Computed values

Within r2SCAN+rVV10, the (101) face of defect chalcopyrite mercury selenogallate (I-4) is found to have a surface energy of 0.52 J/m2.
Within r²SCAN, tetragonal La4BiTe3 (I4/mmm) is found to have a bulk modulus of 56 GPa.